RPBE molecular dynamics run on GaN(0001) covered with ¾ Cl per top-layer Ga, one impact of a neutral 15 eV Ar atom, normal incidence, aimed 0.1 Å from the highest atom (Cl), path passing 0.13 Å from Cl 2.1 Å above the top and 0.40 Å from Ga at the top, slab at 0 K (remark: not checked against measurements; one trajectory, not a mean) finished: number of slab bonds broken and not re-formed between the remaining atoms after relaxation = 6, N_new, new bonds in the slab between remaining atoms after relaxing = 4
r2SCAN molecular dynamics run on fluorinated monoclinic HfO2(-111) with 18.3 F per nm², after 4.6 exchanges per nm² of O for 2 F, one impact of a neutral 25 eV Ar atom, at normal incidence onto a 0 K slab, aimed 0.1 Å from the highest Hf, flight line 1.35 Å from F (height 1.2 Å above the top) and 1.67 Å from F (height 1.0 Å above the top) (remark: not checked against measurements; one trajectory, not a mean) finished: number of slab bonds broken and not re-formed between the remaining atoms after relaxation = 2, N_new, new bonds in the slab between remaining atoms after relaxing = 4
r2SCAN molecular dynamics run on bare (110) face of W, one impact of a neutral 75 eV Ar atom, normal incidence, aimed 0.1 Å from the topmost W atom, impact parameters 0.10 Å to top-layer W and 1.48 Å to W lying 2.1 Å below the top, slab temperature 0 K (remark: not checked against measurements; a longer run might end differently; one trajectory, not a mean) finished: number of slab bonds broken and not re-formed between the remaining atoms after relaxation = 13, N_new, new bonds in the slab between remaining atoms after relaxing = 4
RPBE molecular dynamics run on one-layer-thick 2D MoS2, one impact of a neutral 25 eV N atom, normal incidence, aim line 1.44 Å off one topmost S and 1.89 Å off a second topmost S, 0 K (remark: not checked against measurements; one trajectory, not a mean) finished: N_broken (slab bonds, final) = 0.00
r2SCAN molecular dynamics run on F-passivated 2×1 Si(100) surface with each dimer atom capped by a single F, one impact of a neutral 50 eV Ar atom, incident at 75° from the normal, on a line that passes 1.24 Å from F 1.5 Å above the top and 0.74 Å from F 1.5 Å above the top, slab at 0 K (remark: not checked against measurements; one trajectory, not a mean) finished: number of slab bonds broken and not re-formed between the remaining atoms after relaxation = 2, N_new, new bonds in the slab between remaining atoms after relaxing = 2
r2SCAN molecular dynamics run on initially bare TiN(100), after 11.2 exchanges per nm² of N for 2 O, one impact of a neutral 25 eV Ar atom, incident along the normal, aimed at a point 0.1 Å from the highest Ti atom, on a line that passes 0.10 Å from Ti at the top and 1.69 Å from O 0.4 Å above the top, slab at 0 K (remark: not checked against measurements; one trajectory, not a mean) finished: N_broken (slab bonds, final) = 0.00